We ran r2SCAN+D3(BJ) on VTiO<sub>4</sub>(110) (space group C222<sub>1</sub>) (13.8 Å film) and found that its CBM depth below vacuum is 5.14 eV. When TlAgI<sub>2</sub>(100) (space group I4/mcm) (12.3 Å film) is calculated with DFT-PBEsol, the CBM depth below vacuum is 4.53 eV.